DFT results

LaZrTaO6 (No. 150); GGA-PBEsol; mass density 6.83 g/cm³